Simulation summary

We ran EAM (force field) on a (010)-oriented surface of AgAl₃ (C2/m) (5.9 Å thick film) and found that its γ_surf is 1.09 J/m².

When the (001) surface of rock-salt LuS (Fm-3m) (8.0 Å film) is calculated with PBE (remark: doubtful: it includes the strain energy of another functional's geometry), the γ_surf is 0.48 J/m².